According to r²SCAN, η2-CuAl has a ρ of 5.51 g/cm3, a formation energy ΔEcp relative to the most competing phases of -13 meV atom⁻¹, a cohesive energy of 3.99 eV/atom and a density of states at the Fermi level of 0.19 per eV per atom. In the lab, it shows a density of 5.31 g/cm³ (η).
At the r2SCAN+D4 level, TaRhTe₄ (space group Pmn2₁, no. 31) shows a shear modulus of 18 GPa and an elastic modulus of 45 GPa.
At the r²SCAN level, AlSiCN (space group P3m1, no. 156) (NSP calculation) shows a V/N of 10 Å³ per atom.
According to r²SCAN, platinum(II,IV) oxide (Pt₃O₄) (space group Pm-3n, no. 223) has a compression modulus of 240 GPa.
According to r2SCAN+U, without spin-orbit coupling, averaged at 300 K, over all directions, BiCo8O4(PO4)3F4 (space group P1) has an average hole effective mass of 14.28 m0.
At the r²SCAN level, L10 MnGa (space group P4/mmm, no. 123) shows an E_form of -0.2 eV/atom.
At the r²SCAN level, CoSi₃P₃ (space group P2₁, no. 4) shows an E_form of -0.3 eV/atom.
At the r2SCAN+rVV10 level, KTe₂F₉ (space group P-1, no. 2) shows a shear modulus of 12 GPa and an elastic modulus of 30 GPa.
According to r²SCAN, Zr₂Sb (space group I4/mmm, no. 139) has a net magnetization of 0.0 Bohr magnetons per atom.
At the r²SCAN level, DyPd₅Ga (space group P4/mmm, no. 123) (remark: 4f moments left out) shows a net magnetization of 0.0 Bohr magnetons per atom.
At the r²SCAN level, a (100)-oriented Ti₈C₇N surface (space group Fm-3m, no. 225) shows a surface energy γ of 1.7 J m⁻².
According to r²SCAN, TaMo (space group Pm-3m) has a compression modulus of 242 GPa.